Simulation summary

| crystal | space group | theory | remark | result |
|---|---|---|---|---|
| CaZrHf$_{2}$O$_{7}$ | C2, no. 5 | DFT (PBEsol) | doubtful | hole mass (harmonic mean over directions) 2.408 m_e |
| InSiP | R3m | DFT-LDA | - | hole mass (harmonic mean over directions) 0.180 m_e |
| Cs$_{2}$CaCdBr$_{6}$ | Fm$\bar{3}$m, no. 225 | DFT (PBEsol) | doubtful | hole mass (harmonic mean over directions) 1.179 m_e |
| PbHg2ZnTeS3 | Pmm2 | r2SCAN meta-GGA | - | hole mass (harmonic mean over directions) 0.470 m_e; highest zone-centre vibration of the computed cell 301.0 cm⁻¹; energy of mixing from PbHg2ZnTe4 and PbHg2ZnS4 in the Pmm2 structure -0.037 meV/atom |
| KNaC$_{2}$N$_{2}$ | C2/c, no. 15 | DFT (PBEsol) | doubtful | hole mass (harmonic mean over directions) 3.391 m_e |
| CuAgZnSiS$_{4}$ | I$\bar{4}$, no. 82 | r2SCAN meta-GGA | - | hole mass (harmonic mean over directions) 0.592 m_e |
| In3Al2P4Sb | R3m | r2SCAN meta-GGA | - | hole mass (harmonic mean over directions) 0.267 m_e |
| Be2SnZn2Te5 | Imm2 | DFT (PBEsol) | - | hole mass (harmonic mean over directions) 0.705 m_e |
| NaLiH$_{4}$O$_{2}$BrI | Pm, no. 6 | DFT (PBEsol) | doubtful | hole mass (harmonic mean over directions) 0.905 m_e |
| Rb$_{3}$K$_{2}$I$_{5}$ | Immm, no. 71 | r2SCAN meta-GGA | - | hole mass (harmonic mean over directions) 1.263 m_e |
| CdGa2Se2 | R-3m | DFT (PBEsol) | - | hole mass (harmonic mean over directions) 0.498 m_e; shear modulus (Hill average) 9.61 GPa; Young's modulus (Hill average) 25.22 GPa; elastic constant C11 68.91 GPa; elastic constant C12 17.85 GPa |
| Ag2CuNbTe4 | P-42m | DFT (PBEsol) | - | hole mass (harmonic mean over directions) 0.491 m_e; shear modulus (Hill average) 14.85 GPa; Young's modulus (Hill average) 37.61 GPa; elastic constant C11 52.43 GPa; elastic constant C12 12.31 GPa |